| Formula | Symmetry | Theory | N(E_F) [per eV per atom] |
|---|---|---|---|
| Zr2HfScAs4 | P2/m, No. 10 | DFT (r2SCAN) | 0.43 |
| NiSmGe2 | Cmcm, No. 63 | DFT (r2SCAN) | 0.41 |
| Mg5Rh2Ag | Pbam | DFT (r2SCAN) | 0.49 |
| Sn2In8Mg | P4/mmm, No. 123 | DFT (r2SCAN) | 0.44 |
| Ni2Zr3B2N3 | I4/mmm | DFT (r2SCAN) | 0.28 |
| WVTa6 | Cmmm, No. 65 | DFT (r2SCAN) | 1.00 |
| Lu5Si3O | I4/mcm, No. 140 | DFT (r2SCAN) | 0.49 |
| Zr3Co7Ni2 | R-3m | DFT (r2SCAN) | 0.55 |
| Hf4SrSe8 | R-3m, No. 166 | r²SCAN+rVV10 | 0.32 |
| In3Hf2 | Fdd2, No. 43 | DFT (r2SCAN) | 0.41 |
| Rh5SnB2 | Immm | DFT (r2SCAN) | 0.53 |
| SrInGa2 | Pnma | DFT (r2SCAN) | 0.32 |
| VTaTe3 | C2/m, No. 12 | r²SCAN+rVV10 | 0.13 |
| PuScSn6 | P4/mmm | DFT (r2SCAN) | 0.66 |
| RuNb4Ti4 | Fmmm, No. 69 | DFT (r2SCAN) | 1.22 |
| Os2CoBa4O12 | R-3m, No. 166 | r²SCAN+U | 0.28 |
| BaPtBi3 | Pmn21 | r²SCAN+rVV10 | 0.45 |
| MnPd6Ag | P4/mmm | DFT (r2SCAN) | 0.91 |
| Pd2NiSc5 | Pbam, No. 55 | DFT (r2SCAN) | 0.83 |
| Ca2Au6Si | Fm-3m | DFT (r2SCAN) | 0.32 |
| Ag4RuLa5 | P4/mmm, No. 123 | DFT (r2SCAN) | 0.81 |
| InCoZr | Pmma, No. 51 | DFT (r2SCAN) | 0.53 |
| PdLiH | P4/mmm, No. 123 | DFT (r2SCAN) | 0.14 |
| RuNiVGe | I-4m2, No. 119 | DFT (r2SCAN) | 0.29 |
| Sn2GaAg | P4/mmm, No. 123 | DFT (r2SCAN) | 0.36 |
| Tb2B2C3 | Cmmm, No. 65 | DFT (r2SCAN) | 0.14 |
| CrMo2Ti | F-43m, No. 216 | DFT (r2SCAN) | 0.80 |
| Ni3La3Sb4 | I-43d, No. 220 | DFT (r2SCAN) | 0.95 |
| Ag3CuCa2 | Fmmm, No. 69 | DFT (r2SCAN) | 0.36 |
| IrNb2Ti | Ama2, No. 40 | DFT (r2SCAN) | 0.71 |
| Pd4Mg | I4/m, No. 87 | DFT (r2SCAN) | 0.99 |
| SrMgAg | P-62m | DFT (r2SCAN) | 0.64 |